Simulation summary

1. GeNa2S3 in P21/c, #14: HSE06 theoretical bandgap energy 3.68 eV
2. cadmium titanium oxide (CdTi2O5) in Cmcm, #63, (001) surface: r2SCAN ionization energy 6.69 eV
3. sodium indium sulfide (NaInS2) in R-3m, #166: r²SCAN+rVV10, without spin-orbit coupling, averaged at 300 K, over all directions direction-averaged hole mass 0.953 m0
4. hexagonal antiperovskite Ba3NSb: HSE06 theoretical min. direct gap 1.43 eV
5. silver aluminum tin selenide (AgAlSnSe4) in I-4, #82, temperature: 300, mass of: Ag, mass: 10.0: Boltzmann equation in r²SCAN+rVV10, with Ag's mass set to 10 share of κ_lat due to interband phonon tunnelling at 300 K (r2SCAN, Boltzmann equation, mass substitution on one element) 1.95 %, four-phonon contribution to the total scattering rate of heat-carrying phonons at 300 K with one element's mass modified (BTE, r2SCAN) 14.9 %, Λ_50 at 300 K (phonon BTE, r2SCAN, mass of one element changed) 64.8 nm, a-axis lattice thermal conductivity κ_lat at 300 K with mass substitution on one element (r2SCAN, phonon BTE) 3.12 W/(m K), κ_L along b at 300 K (r2SCAN, phonon BTE, modified mass for one element) 3.12 W/(m K), r²SCAN Boltzmann transport lattice thermal conductivity κ_lat along c at 300 K with an artificial mass for one element 4.14 W/(m K)
6. stannite-type CuInS4Zn2(110) surface: r2SCAN γ_surf 0.54 J/m^2
7. MgIn2S4 in P4122, (001) surface: r²SCAN+rVV10 γ_surf 0.70 J/m^2
8. Cd3Zr2O7 in Cmc21: HSE06 theoretical min. direct gap 3.56 eV, D_calc 6.70 g/cc, energy relative to competing phases 31 meV per atom